{"compound": "CaBeAsH", "space_group": "P3m1", "method": "DFT (PBEsol)", "electron effective mass [m_0]": 0.63}
{"compound": "AgMgRhH6", "space_group": "F-43m", "method": "r2SCAN+SOC", "electron effective mass [m_0]": 0.58}
{"compound": "Rb2MgGeO4", "space_group": "I-4", "method": "DFT (PBEsol)", "electron effective mass [m_0]": 0.38}
{"compound": "ZnPSeS2", "space_group": "C2/m", "method": "r2SCAN+D3(BJ)", "electron effective mass [m_0]": 0.27}